Simulation summary

compound	symmetry	case	theory	remark	result
Ti7Al	Fm-3m	Ga substituting for Al, 1 in 4	r2SCAN+D3(BJ)-ATM	-	electronic density of states near the Fermi level (within about 0.4 eV) 1.357 states/eV per atom
(10-10) Ti3Co2Au3 surface	P-62m	5.9 Å film	r²SCAN	-	electronic density of states near the Fermi level (within about 0.2 eV) 0.909 states/eV per atom
NbW2MoS8	Pmm2	neutral vacant sulfur site (site 3 of 4), 24-atom cell, from the pure elements	MS-B86bl	doubtful: it includes the strain energy of another functional's geometry	ΔEf 2.27 eV
Cs2AgPbBr3Cl3	Fmm2	-	vdW-DF3-opt1	-	formation enthalpy -1.45 eV atom⁻¹
ZrIr2	I41/amd	-	PBEsol	-	electronic density of states near the Fermi level (within about 0.4 eV) 0.617 states/eV per atom
Mo3W5Cr	Imm2	-	r²SCAN	-	volume per atom 15.4 Å³/atom
KNaCuS2	Cmc21	-	PET-OMAD-S (machine-learned potential)	-	formation enthalpy -0.73 eV atom⁻¹
Sc3AsTe	P21/m	bismuth replacing scandium (12-fold site), 1 in 18	optB88-vdW	doubtful: it includes the strain energy of another functional's geometry	substitutional energy 0.69 eV
(100) SrRhGe3 surface	I4mm	4.4 Å film	r²SCAN	-	workfunction 3.87 eV
Ba2InTaO6	Fm-3m	Sc substituting for Ba, 1 in 8	r²SCAN	-	M_tot per cell 1 μ_B; largest local spin magnetic moment μ_spin 0.475 μ_B
Pt2Au	I4/mmm	(110) surface, 4.0 Å film	r²SCAN	-	calculated band gap 0.00 eV
BeGeN2	-	(110)-oriented film, about 7 Å thick (on the ordered crystal's own axes), with Mg for the outermost Be	HISS+SOC	-	electron affinity (EA) 2.40 eV
SrWO3	Imma	-	HSE06	-	electronic density of states near the Fermi level (within about 0.4 eV) 0.251 states/eV per atom
Hf4Ni4Al2SbAs	I-4	-	PBEsol	-	polycrystalline longitudinal elastic wave velocity vl 5.109 km s⁻¹; speed of sound (shear waves, polycrystal) 2.921 km s⁻¹; Debye temperature (elastic) 375.7 K
WCrB	Immm	-	BLYP	-	electronic density of states near the Fermi level (within about 0.2 eV) 0.503 states/eV per atom
SrNi2Ge	R-3m	-	r²SCAN	-	formation enthalpy -0.42 eV atom⁻¹